Simulation summary

- gaseous [LiF]2, name: lithium fluoride dimer: binary-encounter-Bethe (BEB) theory on G0W0 levels//ωB97X-D3(BJ) (remark: not checked against measurements) Maxwellian electron-impact ionization rate coefficient at T_e = 2 eV 5.8e-17 m³/s, Maxwellian electron-impact ionization rate coefficient at T_e = 3 eV 6.6e-16 m³/s, Maxwellian electron-impact ionization rate coefficient at T_e = 5 eV 5.3e-15 m³/s, Maxwellian electron-impact ionization rate coefficient at T_e = 10 eV 3.2e-14 m³/s
- gaseous Si(O)HBr, name: bromohydridooxosilicon: binary-encounter-Bethe (BEB) theory on G0W0 levels//ωB97X-D3(BJ) (remark: not checked against measurements) Maxwellian electron-impact ionization rate coefficient at T_e = 2 eV 1.5e-16 m³/s, Maxwellian electron-impact ionization rate coefficient at T_e = 3 eV 1.5e-15 m³/s, Maxwellian electron-impact ionization rate coefficient at T_e = 5 eV 1.1e-14 m³/s, Maxwellian electron-impact ionization rate coefficient at T_e = 10 eV 6.1e-14 m³/s
- gaseous SiCl2(OSiMe3), name: dichloro(trimethylsiloxo)silicon: binary-encounter-Bethe (BEB) theory on G0W0 levels//ωB97X-D3(BJ) (remark: not checked against measurements) Maxwellian electron-impact ionization rate coefficient at T_e = 2 eV 4.5e-16 m³/s, Maxwellian electron-impact ionization rate coefficient at T_e = 3 eV 4.2e-15 m³/s, Maxwellian electron-impact ionization rate coefficient at T_e = 5 eV 3e-14 m³/s, Maxwellian electron-impact ionization rate coefficient at T_e = 10 eV 1.6e-13 m³/s
- gaseous Rh(iPr-amd), name: (N,N'-diisopropylacetamidinato)rhodium: binary-encounter-Bethe (BEB) theory on G0W0 levels//ωB97X-D3(BJ) (remark: not checked against measurements; a ground state's spin is unsure; spin-contaminated) Maxwellian electron-impact ionization rate coefficient at T_e = 2 eV 3.2e-15 m³/s, Maxwellian electron-impact ionization rate coefficient at T_e = 3 eV 1.6e-14 m³/s, Maxwellian electron-impact ionization rate coefficient at T_e = 5 eV 7.2e-14 m³/s, Maxwellian electron-impact ionization rate coefficient at T_e = 10 eV 3e-13 m³/s